We ran r2SCAN on HSE06 geometries on F on O's site next to a vacancy of O in HfO2 [Pca21] (charge 0, spin 1/2, on the O site with 3 Hf at a mean 2.10 Å and the O site with 4 Hf at a mean 2.18 Å, about C1 symmetry, nucleus: F with 3 Hf at 2.13 to 2.33 Å, part of the defect, 2.33 Å from the atom with the most spin) (remark: the electron may be partly the host's own) and found that its net spin on the atom (in its Voronoi cell) is 0.052 electrons.
We ran r2SCAN on HSE06 geometries on Co on Y's site in cubic Y2O3 [Ia-3] (charge -2, spin 1, on the Y site with 6 O at a mean 2.28 Å, about C1 symmetry, nucleus: Y with 6 O at 2.23 to 2.34 Å, 3.28 Å from the atom with the most spin) and found that its net spin on the atom (in its Voronoi cell) is -0.029 electrons.